First-principles data

With PBEsol on r2SCAN geometries, we obtain for interstitial Ag diffusion in Ta [Im$\bar{3}$m] (remark: not checked against measurements) a dissolution energy of Ag at the rate-limiting saddle point (reference: bulk silver) of 5.60 eV.